{"compound": "trigonal Ru2CoNi3Al6", "space_group": "P3m1", "method": "SOGGA", "density of states within about 0.4 eV of the Fermi level [states/eV per atom]": 0.508}
{"compound": "MgSc3Ni8", "space_group": "Cm", "system": "Pd substituting for Ni (site 1 of 4), 1 in 24", "method": "HSE06", "density of states within about 0.4 eV of the Fermi level [states/eV per atom]": 0.498}
{"compound": "rhombohedral AgCuNiSn", "space_group": "R-3m", "system": "neutral nickel-site vacancy, 32-atom cell", "method": "HSE06", "density of states within about 0.4 eV of the Fermi level [states/eV per atom]": 0.306}
{"compound": "monoclinic HfZr2VTe8", "space_group": "P2/m", "method": "vdW-DF-C09", "density of states within about 0.4 eV of the Fermi level [states/eV per atom]": 0.463, "spin polarisation near the Fermi level [%]": 44.73, "largest spin moment on one atom [μB]": 1.818}
{"compound": "hexagonal molybdenum mononitride (MoN)", "space_group": "P63/mmc", "system": "sodium atom occupying a molybdenum lattice site (site 1 of 2), 25% Na", "method": "MS-B86bl", "density of states within about 0.4 eV of the Fermi level [states/eV per atom]": 0.180}
{"compound": "tetragonal Mg2YSi2", "space_group": "P4/mmm", "system": "neutral yttrium-site vacancy, 30-atom cell", "method": "PBEsol", "density of states within about 0.4 eV of the Fermi level [states/eV per atom]": 0.315}
{"compound": "rhombohedral triiron tetraselenide (Fe3Se4)", "space_group": "R-3", "system": "nickel atom occupying an iron lattice site, 1 in 12", "method": "PBEsol", "density of states within about 0.4 eV of the Fermi level [states/eV per atom]": 0.703, "spin polarisation near the Fermi level [%]": -4.06, "net spin moment of the cell [μB]": 17.39, "largest spin moment on one atom [μB]": 1.811}
{"compound": "orthorhombic Fe6PtNi5", "space_group": "Cmmm", "system": "neutral iron-site vacancy (next to 4 Fe, 6 Ni and 2 Pt), 36-atom cell", "method": "PBEsol", "density of states within about 0.4 eV of the Fermi level [states/eV per atom]": 0.892, "spin polarisation near the Fermi level [%]": -30.16, "net spin moment of the cell [μB]": 55.1, "largest spin moment on one atom [μB]": 2.756}
{"compound": "rhombohedral VZrCN", "space_group": "R-3m", "method": "LDA", "density of states within about 0.4 eV of the Fermi level [states/eV per atom]": 0.495}
{"compound": "tetragonal W3Mo3Ni2", "space_group": "P4mm", "system": "neutral nickel-on-molybdenum antisite (next to 6 Mo, 4 Ni and 2 W), 32-atom cell", "method": "HSE03", "density of states within about 0.4 eV of the Fermi level [states/eV per atom]": 0.690}
{"compound": "monoclinic SnSi5CGe5", "space_group": "Cm", "method": "r²SCAN+SOC", "density of states within about 0.4 eV of the Fermi level [states/eV per atom]": 0.078}
{"compound": "trigonal SnPt4Se10", "space_group": "P-3m1", "system": "sulfur atom occupying a selenium lattice site (site 5 of 5), 10% S", "method": "GFN1-xTB (tight binding)", "density of states within about 0.4 eV of the Fermi level [states/eV per atom]": 0.450}
{"compound": "Hf2MoPd", "space_group": "P4/mmm", "method": "r2SCAN", "density of states within about 0.4 eV of the Fermi level [states/eV per atom]": 0.641}
{"compound": "orthorhombic VNi", "space_group": "Pnma", "system": "gold atom occupying a nickel lattice site (11-fold site), 1 in 16", "method": "r²SCAN+rVV10", "density of states within about 0.4 eV of the Fermi level [states/eV per atom]": 0.970}
{"compound": "orthorhombic Zr5Pt", "space_group": "Cmmm", "method": "MS-B86bl", "density of states within about 0.4 eV of the Fermi level [states/eV per atom]": 1.105}
{"compound": "hexagonal Zr5Pb3P", "space_group": "P63/mcm", "system": "neutral zirconium-site vacancy (8-fold site), 36-atom cell", "method": "r2SCAN", "density of states within about 0.4 eV of the Fermi level [states/eV per atom]": 0.564}
{"compound": "hexagonal Fe6BSiGe", "space_group": "P-6", "method": "MGGAC", "density of states within about 0.4 eV of the Fermi level [states/eV per atom]": 0.412, "spin polarisation near the Fermi level [%]": -61.07, "largest spin moment on one atom [μB]": 2.507}
{"compound": "NaCl-type indium monophosphide", "method": "SOGGA", "density of states within about 0.4 eV of the Fermi level [states/eV per atom]": 0.491}
{"compound": "tetragonal Ca2MnPd7P3", "space_group": "I-4m2", "system": "neutral phosphorus self-interstitial, 26-atom cell", "method": "r2SCAN", "density of states within about 0.4 eV of the Fermi level [states/eV per atom]": 0.409, "spin polarisation near the Fermi level [%]": 4.76, "net spin moment of the cell [μB]": 9.322, "largest spin moment on one atom [μB]": 4.224}
{"compound": "tetragonal LaScPd6", "space_group": "P4/mmm", "method": "r²SCAN+SOC", "density of states within about 0.4 eV of the Fermi level [states/eV per atom]": 0.416}
{"compound": "tetragonal LaIrGe2Si", "space_group": "I4mm", "system": "neutral germanium-on-silicon antisite, 25-atom cell", "method": "PBEsol", "density of states within about 0.4 eV of the Fermi level [states/eV per atom]": 0.321}
{"compound": "orthorhombic SrPd12", "space_group": "Immm", "system": "neutral palladium-site vacancy (site 1 of 3), 26-atom cell", "method": "HSE06", "density of states within about 0.4 eV of the Fermi level [states/eV per atom]": 0.930}
{"compound": "V2CS2", "space_group": "P-3m1", "system": "neutral S-on-C antisite, 35-atom cell", "method": "r2SCAN", "density of states within about 0.4 eV of the Fermi level [states/eV per atom]": 0.435}
{"compound": "trigonal CoCuAl", "space_group": "P3m1", "method": "BLYP", "density of states within about 0.4 eV of the Fermi level [states/eV per atom]": 0.828, "spin polarisation near the Fermi level [%]": -44.77, "largest spin moment on one atom [μB]": 1.125}
{"compound": "SrMg4Ag2", "space_group": "P42/mnm", "method": "vdW-DF-C09", "density of states within about 0.4 eV of the Fermi level [states/eV per atom]": 0.433}
{"compound": "monoclinic GeSiC3", "space_group": "Cm", "system": "neutral silicon-on-germanium antisite (4-fold site), 30-atom cell", "method": "PBEsol", "density of states within about 0.4 eV of the Fermi level [states/eV per atom]": 0.135}
{"compound": "trigonal Ru2CoAl3", "space_group": "P-3m1", "system": "nickel atom occupying a ruthenium lattice site, 1 in 12", "method": "r2SCAN", "density of states within about 0.4 eV of the Fermi level [states/eV per atom]": 0.567}
{"compound": "monoclinic Ir5Al6", "space_group": "C2/m", "system": "cadmium atom occupying an aluminum lattice site (12-fold site), 1 in 18", "method": "r2SCAN", "density of states within about 0.4 eV of the Fermi level [states/eV per atom]": 0.239}
{"compound": "orthorhombic TiTaNbMo6", "space_group": "Fmm2", "method": "N12", "density of states within about 0.4 eV of the Fermi level [states/eV per atom]": 0.743}
{"compound": "MnFe3Te4", "space_group": "P-43m", "method": "N12", "remark": "not the ground state", "density of states within about 0.4 eV of the Fermi level [states/eV per atom]": 1.073, "spin polarisation near the Fermi level [%]": -24.49, "largest spin moment on one atom [μB]": 2.060, "magnetocrystalline anisotropy (positive for an easy axis) [meV/atom]": 0.000, "magnetocrystalline anisotropy per volume (positive for an easy axis) [MJ/m³]": 0.000, "orbital moment of the most magnetic element [μB]": 0.044}
{"compound": "tetragonal Ca2Pt5P2", "space_group": "P4/mmm", "method": "r2SCAN", "density of states within about 0.4 eV of the Fermi level [states/eV per atom]": 0.313}
{"compound": "monoclinic YZr2Zn9", "space_group": "C2/m", "method": "optPBE-vdW", "density of states within about 0.4 eV of the Fermi level [states/eV per atom]": 0.686}